LaxBi1−xVO4 (x = 0.875) (space group I41/amd, #141), substitutionally disordered alloy / r²SCAN / energy of formation -3.14 eV per atom
Sc4BiS2 (space group Cmcm) / r²SCAN / energy of formation -1.49 eV per atom
Ca(VxCr1−x)2O4 (x = 0.25) (space group P21/c, #14), substitutionally disordered alloy / r²SCAN+U / energy of formation -2.73 eV per atom
Pb0.5La0.5S (space group Fm-3m), random alloy / r²SCAN+rVV10 / energy of formation -1.51 eV per atom
MoxTa1−xSe2 (x = 0.75) (space group P63/mmc, #194), substitutionally disordered alloy / r²SCAN+rVV10 / energy of formation -0.80 eV per atom
monoclinic gallium monobromide (GaBr) (space group C2/m, #12) / r²SCAN+rVV10 / energy of formation -0.60 eV per atom
Cu0.5Ag1.5O (space group Pn-3m), random alloy / r²SCAN / energy of formation -0.24 eV per atom
triclinic CuV6O15 (space group P-1, #2) / r²SCAN / energy of formation -2.38 eV per atom
perovskite SrIrO3 (space group Pnma, #62) / r²SCAN / energy of formation -1.79 eV per atom
Ni6Si2B (space group P-62m) / r²SCAN / energy of formation -0.47 eV per atom
CuGaxFe1−xS2 (x = 0.5) (space group I-42d, #122), substitutionally disordered alloy / r²SCAN / energy of formation -0.62 eV per atom
Nb0.5W0.5B (space group Cmcm), random alloy / r²SCAN / energy of formation -0.63 eV per atom